Simulation summary

Crystal; Space group; Case; Method; Remark; Result
CuAlBr4; P-42c; Si on Al's site, in equilibrium with the phases into which the crystal would decompose; r2SCAN+rVV10 with HSE06 band edges; -; defect formation energy E^f for a mid-gap Fermi level 2.04 eV
BN; -; Na migration by the interstitial mechanism, hexagonal, charge +1; r2SCAN; this method missed its lab check; (0 0 1) in-plane migration barrier 0.36 eV